DFT results

* (001) WTi₃C₄ surface (space group I4/mmm): BEEF-vdW, on RPBE's structures adsorption energy of H by BEEF-vdW -0.16 eV, adsorption energy of OH by BEEF-vdW -0.11 eV, adsorption energy of H less that of OH by BEEF-vdW -0.05 eV
* (221) Rh₄Tm₅Ge₁₀ surface (space group P4/mbm): BEEF-vdW, on RPBE's structures adsorption energy of H by BEEF-vdW -0.72 eV, adsorption energy of CO by BEEF-vdW -1.44 eV, adsorption energy of H less that of CO by BEEF-vdW 0.73 eV
* (001) stannite-type SnCdCu₂Te₄ surface: BEEF-vdW, on RPBE's structures (remark: relaxed again to a volume 9% larger than its try's) adsorption energy of H by BEEF-vdW 1.02 eV, adsorption energy of S by BEEF-vdW 0.51 eV, adsorption energy of H less that of S by BEEF-vdW 0.52 eV
* (001) ZnBe₂Zr₂ surface (space group P4/mbm), slab: large: BEEF-vdW, on RPBE's structures adsorption energy of H by BEEF-vdW -1.17 eV
* (0001) Ga₂Ni₃Zr surface (space group P6₃/mmc): BEEF-vdW, on RPBE's structures adsorption energy of H by BEEF-vdW -0.02 eV, adsorption energy of S by BEEF-vdW -1.56 eV, adsorption energy of H less that of S by BEEF-vdW 1.53 eV
* (101) IrZrSi surface (space group Pnma): BEEF-vdW, on RPBE's structures adsorption energy of H by BEEF-vdW -0.73 eV
* MoZn7 (space group Fm-3m), (100) surface, slab: large: BEEF-vdW, on RPBE's structures adsorption energy of H by BEEF-vdW -0.34 eV
* NaFe6Ge6 (space group Immm), (001) surface: BEEF-vdW, on RPBE's structures adsorption energy of H by BEEF-vdW -0.24 eV, adsorption energy of N by BEEF-vdW 0.26 eV, adsorption energy of H less that of N by BEEF-vdW -0.50 eV
* (0001) Ir₂NiSc₄ surface (space group R3̄m): BEEF-vdW, on RPBE's structures adsorption energy of H by BEEF-vdW -0.44 eV, adsorption energy of CH3 by BEEF-vdW 0.46 eV, adsorption energy of H less that of CH3 by BEEF-vdW -0.90 eV
* (001) La₂Te surface (space group I4/mmm): BEEF-vdW, on RPBE's structures adsorption energy of H by BEEF-vdW -0.35 eV, adsorption energy of S by BEEF-vdW -2.56 eV, adsorption energy of H less that of S by BEEF-vdW 2.21 eV
* (100) InCdAu₆ surface (space group Amm2), slab: large: BEEF-vdW, on RPBE's structures adsorption energy of H by BEEF-vdW 0.40 eV, adsorption energy of O by BEEF-vdW 1.64 eV, adsorption energy of H less that of O by BEEF-vdW -1.24 eV
* (103) MoSi2-type PdZr₂ surface (space group I4/mmm), slab: large: BEEF-vdW, on RPBE's structures adsorption energy of H by BEEF-vdW -1.01 eV
* (0001) Al₂V₃TiC₂ surface (space group P3m1): BEEF-vdW, on RPBE's structures adsorption energy of H by BEEF-vdW -1.22 eV, adsorption energy of OH by BEEF-vdW -2.86 eV, adsorption energy of H less that of OH by BEEF-vdW 1.63 eV
* (100) GaCo₄Fe₇ surface (space group Cmmm), slab: large: BEEF-vdW, on RPBE's structures adsorption energy of H by BEEF-vdW -0.52 eV, adsorption energy of Cl by BEEF-vdW -1.62 eV, adsorption energy of H less that of Cl by BEEF-vdW 1.09 eV
* (121) Cu₄Hf₃Si₄ surface (space group Immm), slab: large: BEEF-vdW, on RPBE's structures adsorption energy of H by BEEF-vdW -0.25 eV
* (0001) AlB2-type Ga₂Ca surface: BEEF-vdW, on RPBE's structures adsorption energy of H by BEEF-vdW -0.49 eV